DFT results

KLiSO4 [P31c], holes by r2SCAN + spin-orbit coupling => thermopower S with 1e+18 carriers/cm³ at 300 K 762 uV/K, thermopower S with 1e+19 carriers/cm³ at 300 K 564 uV/K, thermopower S with 1e+20 carriers/cm³ at 300 K 367 uV/K, thermopower S with 1e+21 carriers/cm³ at 300 K 181 uV/K
TeSe2 [R-3m, No. 166], positive charge carriers (holes) by r2SCAN + spin-orbit coupling (remark: The undoped crystal's own electrons and holes change the coefficient by 10 μV/K or more up to 10¹⁹ per cm³ at 300 K, up to 10²⁰ at 600 K and up to 10²⁰ at 900 K, and the second set's often at heavier doping and lower temperature too. Those values, of which some even have their sign reversed, hang on the gap, and on giving electrons and holes the same relaxation time. r2SCAN usually makes a gap too narrow. HSE06 gives these bands a gap of 0.25 eV) => thermopower S with 1e+18 carriers/cm³ at 300 K 122 uV/K, thermopower S with 1e+19 carriers/cm³ at 300 K 423 uV/K, thermopower S with 1e+20 carriers/cm³ at 300 K 262 uV/K, thermopower S with 1e+21 carriers/cm³ at 300 K 117 uV/K
YCuSeS [P3m1], holes by r2SCAN + spin-orbit coupling => thermopower S with 1e+18 carriers/cm³ at 300 K 498 uV/K, thermopower S with 1e+19 carriers/cm³ at 300 K 306 uV/K, thermopower S with 1e+20 carriers/cm³ at 300 K 143 uV/K, thermopower S with 1e+21 carriers/cm³ at 300 K 58 uV/K
Bi2Ca2Ba [P-3m1, No. 164], electron carriers by r2SCAN + spin-orbit coupling (remark: The undoped crystal's own electrons and holes change the coefficient by 10 μV/K or more up to 10¹⁸ per cm³ at 900 K, and the second set's often at heavier doping and lower temperature too. Those values hang on the gap, and on giving electrons and holes the same relaxation time. r2SCAN usually makes a gap too narrow. HSE06 gives these bands a gap of 1.18 eV) => thermopower S with 1e+18 carriers/cm³ at 300 K -537 uV/K, thermopower S with 1e+19 carriers/cm³ at 300 K -340 uV/K, thermopower S with 1e+20 carriers/cm³ at 300 K -160 uV/K, thermopower S with 1e+21 carriers/cm³ at 300 K -42 uV/K
C8H10K4O13 [C2, No. 5], positive charge carriers (holes) by HSE06 + spin-orbit coupling (remark: The holes are so heavy that they may hop rather than move in bands, which the calculation assumes) => thermopower S with 1e+18 carriers/cm³ at 300 K 700 uV/K, thermopower S with 1e+19 carriers/cm³ at 300 K 502 uV/K, thermopower S with 1e+20 carriers/cm³ at 300 K 304 uV/K, thermopower S with 1e+21 carriers/cm³ at 300 K 111 uV/K
chalcopyrite AgAlSe2 [I-42d], electrons by HSE06 + spin-orbit coupling => thermopower S with 1e+18 carriers/cm³ at 300 K -267 uV/K, thermopower S with 1e+19 carriers/cm³ at 300 K -102 uV/K, thermopower S with 1e+20 carriers/cm³ at 300 K -26 uV/K
ScBi3Se6 [P21/m, No. 11], electron carriers by r2SCAN + spin-orbit coupling (remark: The undoped crystal's own electrons and holes change the coefficient by 10 μV/K or more up to 10¹⁹ per cm³ at 600 K and up to 10¹⁹ at 900 K, and the second set's often at heavier doping and lower temperature too. Those values hang on the gap, and on giving electrons and holes the same relaxation time. r2SCAN usually makes a gap too narrow. HSE06 gives these bands a gap of 0.56 eV) => thermopower S with 1e+18 carriers/cm³ at 300 K -476 uV/K, thermopower S with 1e+19 carriers/cm³ at 300 K -286 uV/K, thermopower S with 1e+20 carriers/cm³ at 300 K -122 uV/K, thermopower S with 1e+21 carriers/cm³ at 300 K 0 uV/K
zircon-type HoPO4, positive charge carriers (holes) by r2SCAN + spin-orbit coupling => thermopower S with 1e+18 carriers/cm³ at 300 K 673 uV/K, thermopower S with 1e+19 carriers/cm³ at 300 K 476 uV/K, thermopower S with 1e+20 carriers/cm³ at 300 K 282 uV/K, thermopower S with 1e+21 carriers/cm³ at 300 K 133 uV/K